TiSi<sub>2</sub>O<sub>6</sub> in non-crystalline form, reaction Ti-O + H2O → Ti-OH + H-O of one molecule with one Ti-O bond, at one 1.8 Å bond picked as typical, with the attacked Ti bonded to 5 O, and the leaving O to 1 Si and 1 Ti at an angle of 123° to the bond by r2SCAN+rVV10 (remark: this method missed its lab check on reaction energies; a learned potential made the glass; other bonds change too; the search is unsure in glasses with a metal; the attacked bond doesn't fully break) -> reaction Gibbs energy at 25 °C and 1 bar partial pressure of each gas 0.42 eV, reaction Gibbs energy at 400 °C and 1 bar partial pressure of each gas 1.06 eV, reaction Gibbs energy at 900 °C and 1 bar partial pressure of each gas 1.88 eV
Hf<sub>2</sub>Si<sub>2</sub>O<sub>5</sub>N<sub>2</sub> in non-crystalline form, reaction Hf-O + HF → Hf-F + H-O of one molecule with one Hf-O bond, at one 2.02 Å bond picked for a low transition state, with the attacked Hf bonded to 6 O, and the leaving O to 2 Hf at an angle of 104° to the bond by r2SCAN+rVV10 (remark: this method missed its lab check on reaction energies; a learned potential made the glass; other bonds change too; the search is unsure in glasses with a metal; the molecule falls apart with no barrier; the attacked bond doesn't fully break; includes a lasting rearrangement of the glass) -> reaction Gibbs energy at 25 °C and 1 bar partial pressure of each gas -1.65 eV, reaction Gibbs energy at 400 °C and 1 bar partial pressure of each gas -1.09 eV, reaction Gibbs energy at 900 °C and 1 bar partial pressure of each gas -0.37 eV
Si<sub>2</sub>N<sub>2</sub>O in non-crystalline form, reaction Si-N + HF → Si-F + H-N of one molecule with one Si-N bond, at one 1.75 Å bond picked for a low transition state, with the attacked Si bonded to 4 N, and the leaving N to 3 Si at angles of 115° and 154° to the bond by r2SCAN+rVV10 (remark: this method missed its lab check on reaction energies; a learned potential made the glass; the attacked bond doesn't fully break) -> reaction Gibbs energy at 25 °C and 1 bar partial pressure of each gas 0.28 eV, reaction Gibbs energy at 400 °C and 1 bar partial pressure of each gas 0.87 eV, reaction Gibbs energy at 900 °C and 1 bar partial pressure of each gas 1.64 eV
CaMgSi<sub>2</sub>O<sub>6</sub> in non-crystalline form, reaction Mg-O + H2O → Mg-OH + H-O of one molecule with one Mg-O bond, at one 2.02 Å bond picked for a low transition state and for a low product, with the attacked Mg bonded to 5 O, and the leaving O to 1 Si, 1 Mg and 1 Ca at angles of 88° and 118° to the bond by r2SCAN+rVV10 (remark: this method missed its lab check on reaction energies; a learned potential made the glass; other bonds change too; the search is unsure in glasses with a metal; the attacked bond doesn't fully break; includes a lasting rearrangement of the glass) -> reaction Gibbs energy at 25 °C and 1 bar partial pressure of each gas -0.66 eV, reaction Gibbs energy at 400 °C and 1 bar partial pressure of each gas -0.02 eV, reaction Gibbs energy at 900 °C and 1 bar partial pressure of each gas 0.80 eV
amorphous SiO2 with one OH group to six Si (modelled as Si36O75H6), reaction Si-O + H2 → Si-H + H-O of one molecule with one Si-O bond, at one 1.62 Å bond picked as typical, with the attacked Si bonded to 4 O, and the leaving O to 2 Si at an angle of 131° to the bond by r2SCAN+rVV10 (remark: this method missed its lab check on reaction energies; the glass is a bond-switching model) -> reaction Gibbs energy at 25 °C and 1 bar partial pressure of each gas 1.94 eV, reaction Gibbs energy at 400 °C and 1 bar partial pressure of each gas 2.43 eV, reaction Gibbs energy at 900 °C and 1 bar partial pressure of each gas 3.10 eV
InGaZnO<sub>4</sub> in non-crystalline form, reaction Zn-O + H2O → Zn-OH + H-O of one molecule with one Zn-O bond, at one 1.89 Å bond picked as typical, with the attacked Zn bonded to 4 O, and the leaving O to 2 Ga and 1 Zn at angles of 114° and 128° to the bond by r2SCAN+rVV10 (remark: this method missed its lab check on reaction energies; a learned potential made the glass; other bonds change too; the search is unsure in glasses with a metal; the attacked bond doesn't fully break) -> reaction Gibbs energy at 25 °C and 1 bar partial pressure of each gas 0.50 eV, reaction Gibbs energy at 400 °C and 1 bar partial pressure of each gas 1.14 eV, reaction Gibbs energy at 900 °C and 1 bar partial pressure of each gas 1.97 eV
Si<sub>44</sub>N<sub>62</sub>H<sub>26</sub> supercell representing amorphous SiN:H with 20 at% H, reaction Si-H + H2O → Si-OH + H2 of one molecule with one Si-H bond, at one 1.48 Å bond picked as typical, with the attacked Si bonded to H at 1.48, N at 1.73, N at 1.74 and N at 1.81 Å, and the leaving H to 1 Si by r2SCAN+rVV10 (remark: this method missed its lab check on reaction energies; the glass is a bond-switching model) -> G(products) − G(reactants) at 25 °C with the by-product in the gas phase and each gas at 1 bar -1.09 eV, G(products) − G(reactants) at 400 °C with the by-product in the gas phase and each gas at 1 bar -0.96 eV, G(products) − G(reactants) at 900 °C with the by-product in the gas phase and each gas at 1 bar -0.84 eV
organosilica glass (SiCOH) with Si:CH3 = 3:2 (model composition Si<sub>27</sub>C<sub>18</sub>O<sub>45</sub>H<sub>54</sub>), reaction Si-CH3 + H2O → Si-OH + CH4 of one molecule with one Si-CH3 bond, at one 1.83 Å bond picked as typical, with the attacked Si bonded to 3 O and 1 C, and the leaving C to 3 H and 1 Si at angles of 108°, 111° and 113° to the bond by r2SCAN+rVV10 (remark: this method missed its lab check on reaction energies; the glass is a bond-switching model) -> G(products) − G(reactants) at 25 °C with the by-product in the gas phase and each gas at 1 bar -1.25 eV, G(products) − G(reactants) at 400 °C with the by-product in the gas phase and each gas at 1 bar -1.17 eV, G(products) − G(reactants) at 900 °C with the by-product in the gas phase and each gas at 1 bar -1.06 eV
hydrogenated amorphous silicon carbide (SiC:H) with 42% H (modelled as Si40C44H60), reaction Si-H + NH3 → Si-NH2 + H2 of one molecule with one Si-H bond, at one 1.5 Å bond picked for a low transition state, with the attacked Si bonded to 1 H and 3 C, and the leaving H to 1 Si by r2SCAN+rVV10 (remark: this method missed its lab check on reaction energies; the glass is a bond-switching model) -> G(products) − G(reactants) at 25 °C with the by-product in the gas phase and each gas at 1 bar -0.43 eV, G(products) − G(reactants) at 400 °C with the by-product in the gas phase and each gas at 1 bar -0.34 eV, G(products) − G(reactants) at 900 °C with the by-product in the gas phase and each gas at 1 bar -0.28 eV
organosilicate glass (SiCOH) with 25% of the bridging O atoms replaced by CH<sub>2</sub> (Si<sub>32</sub>C<sub>16</sub>O<sub>48</sub>H<sub>32</sub> supercell), reaction Si-O + HBr → Si-Br + H-O of one molecule with one Si-O bond, at one 1.63 Å bond picked for a low transition state, with the attacked Si bonded to 3 O and 1 C, and the leaving O to 2 Si at an angle of 130° to the bond by r2SCAN+rVV10 (remark: this method missed its lab check on reaction energies; the glass is a bond-switching model; the attacked bond doesn't fully break) -> reaction Gibbs energy at 25 °C and 1 bar partial pressure of each gas 1.14 eV, reaction Gibbs energy at 400 °C and 1 bar partial pressure of each gas 1.72 eV, reaction Gibbs energy at 900 °C and 1 bar partial pressure of each gas 2.47 eV
amorphous sp²-bonded BN, reaction B-N + HF → B-F + H-N of one molecule with one B-N bond, at one 1.48 Å bond picked for a low transition state, with the attacked B bonded to 3 N, and the leaving N to 3 B at angles of 102° and 143° to the bond by r2SCAN+rVV10 (remark: this method missed its lab check on reaction energies; the glass is a bond-switching model; other bonds change too) -> reaction Gibbs energy at 25 °C and 1 bar partial pressure of each gas -2.26 eV, reaction Gibbs energy at 400 °C and 1 bar partial pressure of each gas -1.71 eV, reaction Gibbs energy at 900 °C and 1 bar partial pressure of each gas -0.98 eV
hydrogenated amorphous silicon carbonitride (SiCN:H) with 21% H (modelled as Si46N32C26H28), reaction Si-H + H2O → Si-OH + H2 of one molecule with one Si-H bond, at one 1.49 Å bond picked for a low transition state and for a low product, with the attacked Si bonded to 1 H and 3 N, and the leaving H to 1 Si by r2SCAN+rVV10 (remark: this method missed its lab check on reaction energies; the glass is a bond-switching model; this glass's gap and easiest reactions may be those of defects) -> G(products) − G(reactants) at 25 °C with the by-product in the gas phase and each gas at 1 bar -1.38 eV, G(products) − G(reactants) at 400 °C with the by-product in the gas phase and each gas at 1 bar -1.26 eV, G(products) − G(reactants) at 900 °C with the by-product in the gas phase and each gas at 1 bar -1.16 eV
amorphous Si<sub>36</sub>N<sub>22</sub>C<sub>28</sub>H<sub>54</sub> (SiCN:H, [H] = 39 at.%), reaction Si-N + HF → Si-F + H-N of one molecule with one Si-N bond, at one 1.73 Å bond picked as typical, with the attacked Si bonded to 1 H and 3 N, and the leaving N to 3 Si at angles of 100° and 131° to the bond by r2SCAN+rVV10 (remark: this method missed its lab check on reaction energies; the glass is a bond-switching model; the attacked bond doesn't fully break) -> reaction Gibbs energy at 25 °C and 1 bar partial pressure of each gas 0.26 eV, reaction Gibbs energy at 400 °C and 1 bar partial pressure of each gas 0.84 eV, reaction Gibbs energy at 900 °C and 1 bar partial pressure of each gas 1.60 eV
amorphous silicon nitride with excess silicon and 13 at.% incorporated H (SiN:H, simulated as Si<sub>52</sub>N<sub>56</sub>H<sub>16</sub>), reaction Si-Si + H2O → Si-OH + H-Si of one molecule with one Si-Si bond, at one 2.34 Å bond picked as typical, with the attacked Si bonded to 3 N and 1 Si, and the leaving Si to 2 N and 2 Si at angles of 98°, 118° and 121° to the bond by r2SCAN+rVV10 (remark: this method missed its lab check on reaction energies; the glass is a bond-switching model) -> reaction Gibbs energy at 25 °C and 1 bar partial pressure of each gas 0.70 eV, reaction Gibbs energy at 400 °C and 1 bar partial pressure of each gas 1.34 eV, reaction Gibbs energy at 900 °C and 1 bar partial pressure of each gas 2.15 eV
Zn<sub>2</sub>SiO<sub>4</sub> in non-crystalline form, reaction Si-O + H2O → Si-OH + H-O of one molecule with one Si-O bond, at one 1.62 Å bond picked for a low transition state, with the attacked Si bonded to 4 O, and the leaving O to 1 Si and 2 Zn at angles of 95° and 142° to the bond by r2SCAN+rVV10 (remark: this method missed its lab check on reaction energies; a learned potential made the glass; other bonds change too; the search is unsure in glasses with a metal; the attacked bond doesn't fully break; includes a lasting rearrangement of the glass) -> reaction Gibbs energy at 25 °C and 1 bar partial pressure of each gas 0.07 eV, reaction Gibbs energy at 400 °C and 1 bar partial pressure of each gas 0.70 eV, reaction Gibbs energy at 900 °C and 1 bar partial pressure of each gas 1.51 eV
phosphosilicate glass with one P to eight Si (modelled as Si32P4O74), reaction P=O + H2O → P(OH)-OH of one molecule with one P=O bond, at one 1.45 Å bond picked for a low transition state, with the attacked P bonded to 4 O, and the double bond's O to 1 P by r2SCAN+rVV10 (remark: this method missed its lab check on reaction energies; the glass is a bond-switching model) -> reaction Gibbs energy at 25 °C and 1 bar partial pressure of each gas 0.41 eV, reaction Gibbs energy at 400 °C and 1 bar partial pressure of each gas 1.02 eV, reaction Gibbs energy at 900 °C and 1 bar partial pressure of each gas 1.79 eV
B/P co-doped amorphous silica (3 B and 2 P per 14 Si, Si<sub>28</sub>B<sub>6</sub>P<sub>4</sub>O<sub>75</sub> supercell), reaction B-O + HF → B-F + H-O of one molecule with one B-O bond, at one 1.36 Å bond picked as typical, with the attacked B bonded to 3 O, and the leaving O to 1 B and 1 Si at an angle of 127° to the bond by r2SCAN+rVV10 (remark: this method missed its lab check on reaction energies; the glass is a bond-switching model; the attacked bond doesn't fully break) -> reaction Gibbs energy at 25 °C and 1 bar partial pressure of each gas 0.17 eV, reaction Gibbs energy at 400 °C and 1 bar partial pressure of each gas 0.75 eV, reaction Gibbs energy at 900 °C and 1 bar partial pressure of each gas 1.49 eV
BSG (Si<sub>30</sub>B<sub>8</sub>O<sub>72</sub>, B:Si = 4:15), reaction Si-O + HF → Si-F + H-O of one molecule with one Si-O bond, at one 1.63 Å bond picked for a low transition state, with the attacked Si bonded to 4 O, and the leaving O to 2 Si at an angle of 133° to the bond by r2SCAN+rVV10 (remark: this method missed its lab check on reaction energies; the glass is a bond-switching model) -> reaction Gibbs energy at 25 °C and 1 bar partial pressure of each gas 0.33 eV, reaction Gibbs energy at 400 °C and 1 bar partial pressure of each gas 0.88 eV, reaction Gibbs energy at 900 °C and 1 bar partial pressure of each gas 1.59 eV
organosilicate glass (SiCOH) with CH3/Si = 1 (Si<sub>22</sub>C<sub>22</sub>O<sub>33</sub>H<sub>66</sub> model), reaction Si-CH3 + HF → Si-F + CH4 of one molecule with one Si-CH3 bond, at one 1.84 Å bond picked as typical, with the attacked Si bonded to 3 O and 1 C, and the leaving C to 3 H and 1 Si at angles of 110°, 111° and 112° to the bond by r2SCAN+rVV10 (remark: this method missed its lab check on reaction energies; the glass is a bond-switching model) -> G(products) − G(reactants) at 25 °C with the by-product in the gas phase and each gas at 1 bar -1.59 eV, G(products) − G(reactants) at 400 °C with the by-product in the gas phase and each gas at 1 bar -1.56 eV, G(products) − G(reactants) at 900 °C with the by-product in the gas phase and each gas at 1 bar -1.48 eV
Ta<sub>3</sub>N<sub>5</sub> in non-crystalline form, reaction Ta-N + HF → Ta-F + H-N of one molecule with one Ta-N bond, at one 2.11 Å bond picked for a low transition state, with the attacked Ta bonded to 7 N, and the leaving N to 3 Ta at angles of 91° and 138° to the bond by r2SCAN+rVV10 (remark: this method missed its lab check on reaction energies; a learned potential made the glass; other bonds change too; the search is unsure in glasses with a metal; the molecule splits at another bond first; the attacked bond doesn't fully break) -> reaction Gibbs energy at 25 °C and 1 bar partial pressure of each gas -0.39 eV, reaction Gibbs energy at 400 °C and 1 bar partial pressure of each gas 0.21 eV, reaction Gibbs energy at 900 °C and 1 bar partial pressure of each gas 0.98 eV
Si<sub>40</sub>O<sub>40</sub>N<sub>18</sub>C<sub>10</sub>H<sub>14</sub> model of amorphous SiOCN with 11 at.% hydrogen, reaction Si-O + NH3 → Si-NH2 + H-O of one molecule with one Si-O bond, at one 1.65 Å bond picked for a low transition state and for a low product, with the attacked Si bonded to 2 O and 2 N, and the leaving O to 2 Si at an angle of 134° to the bond by r2SCAN+rVV10 (remark: this method missed its lab check on reaction energies; the glass is a bond-switching model) -> reaction Gibbs energy at 25 °C and 1 bar partial pressure of each gas -0.46 eV, reaction Gibbs energy at 400 °C and 1 bar partial pressure of each gas 0.11 eV, reaction Gibbs energy at 900 °C and 1 bar partial pressure of each gas 0.80 eV
Si<sub>3</sub>N<sub>4</sub> in non-crystalline form, reaction Si-N + HF → Si-F + H-N of one molecule with one Si-N bond, at one 1.63 Å bond picked for a low transition state, with the attacked Si bonded to 4 N, and the leaving N to 2 Si at an angle of 113° to the bond by r2SCAN+rVV10 (remark: this method missed its lab check on reaction energies; a learned potential made the glass; the molecule splits at another bond first; the attacked bond doesn't fully break) -> reaction Gibbs energy at 25 °C and 1 bar partial pressure of each gas -0.56 eV, reaction Gibbs energy at 400 °C and 1 bar partial pressure of each gas 0.03 eV, reaction Gibbs energy at 900 °C and 1 bar partial pressure of each gas 0.80 eV
Si<sub>4</sub>O<sub>5</sub>N<sub>2</sub> in non-crystalline form, reaction Si-N + NH3 → Si-NH2 + H-N of one molecule with one Si-N bond, at one 1.76 Å bond picked as typical, with the attacked Si bonded to 3 O and 1 N, and the leaving N to 3 Si at angles of 111° and 119° to the bond by r2SCAN+rVV10 (remark: this method missed its lab check on reaction energies; a learned potential made the glass) -> reaction Gibbs energy at 25 °C and 1 bar partial pressure of each gas 2.15 eV, reaction Gibbs energy at 400 °C and 1 bar partial pressure of each gas 2.78 eV, reaction Gibbs energy at 900 °C and 1 bar partial pressure of each gas 3.56 eV
amorphous As2Se3, reaction As-As + H2O → As-OH + H-As of one molecule with one As-As bond, at one 2.57 Å bond picked for a low transition state and for a low product, with the attacked As bonded to 2 Se and 1 As, and the leaving As to 2 Se and 1 As at angles of 97° and 98° to the bond by r2SCAN+rVV10 (remark: this method missed its lab check on reaction energies; a learned potential made the glass) -> reaction Gibbs energy at 25 °C and 1 bar partial pressure of each gas 0.71 eV, reaction Gibbs energy at 400 °C and 1 bar partial pressure of each gas 1.31 eV, reaction Gibbs energy at 900 °C and 1 bar partial pressure of each gas 2.06 eV